When YZr4O3N3I4 [Pmm2] is calculated with r²SCAN+rVV10, the ρ is 5.38 g cm⁻³ and the cohesive energy is 6.06 eV/atom.
When MoMn [Cmme] is calculated with r²SCAN, the ρ is 8.27 g cm⁻³, the energy relative to competing phases is 73 meV per atom, the cohesive energy is 4.36 eV/atom and the density of states at the Fermi energy is 0.78 per eV per atom.
When BaAgZnO3 [Cmcm] is calculated with r²SCAN, the ρ is 6.06 g cm⁻³, the energy relative to competing phases is 31 meV per atom and the cohesive energy is 4.08 eV/atom.
When YRuVO6 [P2/c] is calculated with r²SCAN, the ρ is 5.48 g cm⁻³, the energy relative to competing phases is 76 meV per atom, the cohesive energy is 6.09 eV/atom and the density of states at the Fermi energy is 0.15 per eV per atom.